Calculated properties

Task: estimate the DFT (r2SCAN) result for La4Cr4SeS in No. 12 (remark: not the ground state; doubtful).
Answer: mean distance d_avg of the 3 nearest atoms from the Cr site 2.271 Å